[r2SCAN+rVV10] (110)-oriented germanium in which every top surface atom carries one H atom, etch step (*Ge)(*GeH)2Ge(CH3) + H2O(g) → (*Ge)(*GeH)Ge(CH3)(OH) + *GeH2 (H2O breaking the Ge-Ge chain bond), 1.36 nm² surface cell (remark: the saddle covers only part of the step): Ge-O distance at the transition state (a bond that the reaction forms) = 1.93 Å, Ge-H distance at the transition state (a bond that the reaction forms) = 1.76 Å, oxygen–hydrogen separation in the transition state for the bond that breaks = 1.19 Å, TS bond distance of the Ge–Ge bond cleaved in the reaction = 3.73 Å, lower-bound value of the transition structure's imaginary frequency = 463 cm^-1